Simulation summary

Compound & Symmetry & System & Functional & Volume [A^3/atom] \\
\hline
SnGe5Si2 & P3m1, No. 156 & P3m1 configuration, 30% heteroatomic pairs & r2SCAN & 23 \\
GaSb & - & biaxial ε_∥ = +1%, (001) plane & SevenNet-0 (machine-learned potential) & 30 \\